When a Mg dopant on a Si site paired with a P dopant on a Si site in 4H-SiC (4H polytype, charge +1, spin 1, on the quasi-cubic site of Si and the quasi-cubic site of Si, about C1 symmetry, nucleus: Si with 4 C at 1.85 to 1.88 Å, 1.85 Å from the atom with the most spin) is calculated with PBEsol on HSE06 geometries (remark: the isotropic part lacks core polarization), the A_iso(²⁹Si) is 9.82 MHz and the ²⁹Si anisotropic HFCC A_aniso (A∥ = A_iso + 2A_aniso) is -0.49 MHz.
We ran DD-PBE0 on HSE06 geometries on In on Si's site next to interstitial Ni in diamond cubic Si (Fd-3m) (charge 0, spin 1/2, about Cs symmetry, nucleus: Si with 4 Si at 2.36 Å, 5.89 Å from the atom with the most spin, mean of 2 alike) (remark: the isotropic part lacks core polarization) and found that its A_iso(²⁹Si) is -14.8 MHz and its ²⁹Si anisotropic HFCC A_aniso (A∥ = A_iso + 2A_aniso) is -2.91 MHz.